bare Cu(111), (cyclopentadienyl)tris(dimethylamido)hafnium adsorbed on a full inhibitor layer of isopropanol (bound by iPrOH → C3H7O* + ½ H2; 3.4 per nm²), less one molecule per cell,, 1.48 nm² cell
functional: rev-vdW-DF2//r²SCAN+rVV10
remark: not checked against measurements
energy of molecular adsorption, with negative values meaning bound: -0.93 eV